Calculated properties

[HSE06 on r2SCAN geometries] am-InGaZnO₄, Ga atom (bonded to 5 O; 3.83 Å from the defect) at interstitial H (charge +1; as a hydroxyl; nearest metals In at 2.3 Å, Ga at 2.4 Å, In at 2.5 Å, Ga at 2.6 Å and Ga at 2.9 Å) (remark: such values missed their lab check; a learned potential made the glass): ⁷¹Ga QCC (C_Q) = 10.9 MHz